[DFT (r2SCAN)] La2AuIn2 (space group C2/m): indium 5s occupation number per atom = 1.2, mean energy of the filled indium 5s states measured from the Fermi level = -5.41 eV, indium 5p occupation number per atom = 2.3, mean energy of the filled indium 5p states measured from the Fermi level = -1.67 eV
[r2SCAN+rVV10] triclinic KHg2RuBr8 (space group P-1): electron effective mass along a direction 13° from the reciprocal axis c* = 3.7 m0, electron effective mass along an axis tilted 20 degrees from [110] = 7.5 m0, electron effective mass along an axis tilted 18 degrees from [1−10] = 15 m0
[r2SCAN+rVV10] monoclinic C5H9NO2PbS (space group P21): nitrogen 2p occupation number per atom = 3.9, occupied N 2p band center relative to the valence band maximum = -5.62 eV, hydrogen 1s occupation number per atom = 0.6, occupied H 1s band center relative to the valence band maximum = -5.35 eV, lead 6s occupation number per atom = 1.9, occupied Pb 6s band center relative to the valence band maximum = -6.29 eV
[DFT (r2SCAN)] rhombohedral PtCuZn6 (space group R-3m): ρλ along the worst axis = 10.1 ×10⁻¹⁶ Ω m²
[r2SCAN+rVV10] trigonal RbBaBiBr6 (space group P-31c): rubidium 4p occupation number per atom = 6.0, occupied Rb 4p band center relative to the valence band maximum = -9.02 eV, barium 5p occupation number per atom = 6.0, occupied Ba 5p band center relative to the valence band maximum = -11.17 eV, bismuth 6s occupation number per atom = 2.0, occupied Bi 6s band center relative to the valence band maximum = -8.99 eV
[DFT (r2SCAN)] cubic Li2AgAl (space group F-43m): C_abs/V of a small sphere in water (400–700 nm) = 55 μm²/μm³, C_abs/V of a small sphere in water (700–1350 nm) = 1.0 μm²/μm³
[DFT (r2SCAN)] orthorhombic IrB (iridium monoboride) (space group Cmcm): perceptual lightness L* = 75, CIELAB a* (+ red, − green) = 1, b* = -1, CIE 1976 a,b chroma = 1
[DFT (r2SCAN)] Pd2PtAg2Au2 (space group C2/m): interband ε2 averaged over 800–2500 nm = 46
[DFT (r2SCAN)] tetragonal Ta4NbRu3 (space group P4/mmm): formation energy = -0.37 eV atom⁻¹
[hybrid DFT (HSE06)] monoclinic CuHg(SeO3)2 (space group P21/c): largest unsigned sphere-projected magnetic moment among copper sites = 0.75 μ_B
[DFT (r2SCAN)] hexagonal V3WS6 (space group P6322): largest on-site spin moment (sphere-integrated) = 0.83 μ_B, energy of the most stable non-altermagnetic spin configuration with respect to the most stable altermagnetic one = -12 meV per magnetic atom
[DFT (r2SCAN)] cubic NbV2Ru (space group Fm-3m): closest Nb–V contact distance = 2.65 Å, closest V–Ru contact distance = 2.65 Å
[r2SCAN+rVV10] AsN2H6 (space group P-1): formation energy = -0.26 eV atom⁻¹
[r2SCAN+rVV10] orthorhombic GdTe3 (gadolinium tritelluride) (space group Cmcm): ωp = 5.83 eV, Fermi velocity vF (rms) = 14.4 ×10⁵ m/s, electrical resistivity times electron MFP = 21.2 ×10⁻¹⁶ Ω m², lowest plasma frequency ωp = 0.73 eV, Drude plasma energy (maximum over directions) = 7.21 eV, ρ0λ along the best axis = 13.9 ×10⁻¹⁶ Ω m²
[r2SCAN+U+rVV10] triclinic Cu(C2SO4F3)2·4H2O (space group P-1): VBM offset between the two spin channels = 0.14 eV, absolute difference between majority- and minority-spin CBM energies = 1.86 eV
[DFT (r2SCAN)] tetragonal Pt4AuZn5 (space group P4/mmm): unscreened Drude plasma frequency ħω_p = 7.11 eV, minimum unscreened plasma energy over polarizations = 6.53 eV, lowest plasmon frequency = 15.49 eV, quasi-static Q_LSPR (−ε1/ε2) at 633 nm = 0.68, absorptance averaged over the solar spectrum in the opaque limit = 31 %, fraction of daylight transmitted by a 10-nm-thick film = 36 %